Computed values

* Cd2HgTe3 in P3m1, neutral H interstitial, 36-atom cell, from the pure elements: SCAN (remark: doubtful: it includes the strain energy of another functional's geometry) formation energy 1.19 eV